Simulation summary

1. GeZrO4 in P21/m, -2% uniaxial strain along [010]: DFT-PBE direction-averaged hole mass m_h (harmonic mean) 2.335 m_0, energy difference ΔE with respect to the unstrained lattice 2.696 meV/atom, uniaxial normal stress (compression negative) -3.382 GPa
2. HgPbO3 in R32, +2% biaxial strain in the (0001) plane: DFT-r2SCAN cell parameter a 5.959 angstrom, c-axis length 14.53 angstrom, ρ 10.16 g cm⁻³, average nearest-neighbour interatomic distance 2.229 angstrom, shortest center-to-vertex distance in the Hg coordination polyhedron 2.285 angstrom, longest Hg bond length in the first coordination shell 2.285 angstrom
3. Pt2Ge3 in P-3m1: DFT-r2SCAN density of states within about 0.2 eV of the Fermi energy 0.450 states/eV per atom
4. V3B2 in P4/mbm, +4.5% shear strain between [001] and [100]: DFT-r2SCAN density of states within about 0.2 eV of the Fermi energy 0.330 states/eV per atom, energy difference ΔE with respect to the unstrained lattice 13.96 meV/atom, shear stress 10.14 GPa
5. β-indium monoselenide in P63/mmc: SevenNet-l3i5 (machine-learned potential) (remark: doubtful: it includes the strain energy of another functional's geometry) formation energy per atom -0.51 eV/atom; vs measured: InSe (phase not stated): formation enthalpy -120 kJ/mol, or -0.622 eV/atom
6. HfZr3O8 in P-4m2: DFT-PBEsol cell parameter a 3.578 angstrom, c-axis length 10.33 angstrom, ρ 7.285 g cm⁻³, average nearest-neighbour interatomic distance 2.072 angstrom, shortest center-to-vertex distance in the O coordination polyhedron 2.064 angstrom, longest O bond length in the first coordination shell 2.075 angstrom
7. Ruddlesden–Popper Sr3V2O7: rSCAN density of states within about 0.4 eV of the Fermi energy 0.306 states/eV per atom
8. thallium (Tl) in P63/mmc: PET-MAD-S 1.6 (machine-learned potential) C11 12.68 GPa, C12 46.19 GPa, C13 21.07 GPa, C33 37.86 GPa, C44 0.26 GPa; vs measured: C11 41.9 GPa (α-Tl, hcp), C12 35.4 GPa (alpha, hcp, single crystal, 295 K, adiabatic), C13 28.96 GPa (alpha, hcp, single crystal, 295 K, adiabatic), C33 52.8 GPa (hexagonal, single crystal, 298 K, adiabatic), C44 7.2 GPa (hexagonal, single crystal, 298 K)